First-principles data

HfRuFeAl [F-43m, No. 216] by PET-OMat-S (machine-learned potential) → formation energy -0.51 eV/atom
YAuIn5 [P4/mmm, No. 123] by DFT-PBEsol → formation energy -0.33 eV/atom
In4PAsSb2 [R3m, No. 160] by optB88-vdW (remark: doubtful: it includes the strain energy of another functional's geometry) → formation energy -0.11 eV/atom
CrSiTe3 [R-3, No. 148] by DFT (LDA) → formation energy -0.11 eV/atom
Sr2Al3GaS4Se4 [Pm] by DFT-PBEsol → formation energy -1.31 eV/atom
MgSc2Au [Fm-3m, No. 225] by DFT (r2SCAN) → formation energy -0.45 eV/atom
FrLuSe2 [R-3m, No. 166] by r2SCAN+SOC → formation energy -1.90 eV/atom
InBPSb [R3m, No. 160] by DFT-PBEsol → formation energy 0.21 eV/atom